Computed values

| compound | symmetry | system | method | net magnetic moment [μB/atom] |
|---|---|---|---|---|
| Co3Ag3Cu3InPd2 | P3m1 | - | GGA-PBE | 0.41 |
| MnAs(001) surface | Pnma | 11.9 Å film | AM05 | 1.01 |
| Mn2NiAg | P4/mmm | - | PW91 | 2.14 |
| CrTaO4(110) surface | I41md | 7.0 Å film | HSE | 0.50 |
| MnFeS2O8 | C2/m | - | GGA-PBE | 0.75 |
| TiCrTe4 | C2/m | two-dimensional crystal, 2 layers | DFT-LDA | 0.42 |
| BiCrS2Br2 | Pmm2 | two-dimensional crystal, 2 layers | DFT-LDA | 0.50 |
| Fe2Ni3 | - | (100) film, about 7 Å thick ({211} on the underlying cubic axes), with Pt for the outermost Ni | GGA-PBEsol | 1.49 |